Within r²SCAN, Ba3Ir4Ge4 in I-43m is found to have a calculated band gap of 0.0 eV.
Within HSE, NaLiSe in Pnma is found to have a volume of 20 Å³/atom.
Within r2SCAN+D4, Bi11Sb in P3m1 is found to have a volume of 35 Å³/atom.
GaSiBr3 in P2/m was studied in r2SCAN+rVV10, where its energy of formation equals -0.7 eV/atom.
CuSe3S6 in C2 was studied in GGA-PBE, where its energy of formation equals 0.0 eV/atom.
γ′-Fe3PtN was studied in r²SCAN, where its net moment equals 1.7 μB/atom. Experiment gives it a saturation moment per atom of 1.55 μB.
IrPSe in Pca2_1 was studied in rev-vdW-DF2, where its density equals 10.03 g/cm³ and its energy above competing phases equals -131 meV/atom. Experimentally, IrPSe (pyrite type, P213) has a density of 10.3 g/cm³ (298 K, ordered, X-ray density).
Within GGA-PBE, hexagonal YAlO3 is found to have a shear modulus of 83 GPa and a Young's modulus of 215 GPa.